Calculated properties

MgCdHg4S6 (space group Cm) by SCAN0 -> calculated band gap Eg 2.0 eV